Calculations on Cd$_2$SeTe (space group P3m1, no. 156) (+3% equibiaxial strain in (0001)) with PBE yield a lattice strain Δd/d$_0$ of the (0001) planes of -2.250 %. Calculations on W$_3$Mo (space group P2/m, no. 10) with PBE yield an average distance from the Mo site to its 8 nearest neighbors of 2.753 angstrom. Calculations on CuFeCr4S8 (space group F-43m) with PBEsol (remark: not the ground state) yield a calculated band gap of 0.00 eV. Calculations on RbCl$_3$ (space group I4/mmm, no. 139) with PBEsol yield a calculated density of 3.032 g/cc, an average distance from each atom to its closest neighbor of 2.979 angstrom, an a-axis length of 4.213 angstrom and an average distance from the Cl site to its 4 nearest neighbors of 2.979 angstrom. With r2SCAN+rVV10, we obtain for Ga$_4$AlP$_2$Bi$_3$ (space group R3m, no. 160) (remark: doubtful: it includes the strain energy of another functional's geometry) a formation energy of -0.07 eV per atom. Calculations on ScZnAlO4 (space group R3m) with PBE yield a volume of 11.1 A^3/atom. Calculations on GaInMg$_3$O$_6$ (space group R3m, no. 160) (ε_[0001] = -1.5%, uniaxial) with PBEsol yield a total energy per atom referenced to zero strain of 1.503 meV per atom and a stress along the uniaxial loading direction (positive for tension) of -2.539 GPa. With PBE, we obtain for TaTiSi$_4$ (space group F222, no. 22) (under 16 GPa pressure) a d$_{max}$ from Ti to its first coordination shell of 3.143 angstrom and a ΔV/V$_0$ of -7.998 %.